With rev-vdW-DF2, we obtain for SiH2OH adsorbed on Ru(10-15) (remark: this method missed its lab check; a bond is so stretched that an adsorbate may be little more than its pieces; some starts fell apart, so it may be short-lived) a formation energy w.r.t. H2O(g) + SiH4(g) + H2(g) of -3.20 eV.